In (I4/mmm), bct, (011)[100] shear, other stress components relaxed by r²SCAN (remark: in r2SCAN the structure is unstable, or nearly so, even before it's strained; past the peak, where the crystal may have given way) => distance between the In-In neighbours that the load stretches most (at 7.9% shear strain) 3.590 Å